DFT results

Formula & Space group & Functional & Remark & Highest-frequency Γ mode without LO–TO splitting [cm⁻¹] \\
\hline
tetragonal MnFePt2 & I-4m2 & PET-OMat-S (machine-learned potential) & not the ground state; without LO-TO splitting & 209 \\
tetragonal TaWCo6 & P4/mmm & EAM (force field) & without LO-TO splitting & 291 \\
trigonal barium metaantimonate & P-31m & GGA-PBEsol & without LO-TO splitting & 643 \\
MgScGaO4 & R3m & SevenNet-l3i5 (machine-learned potential) & without LO-TO splitting & 629 \\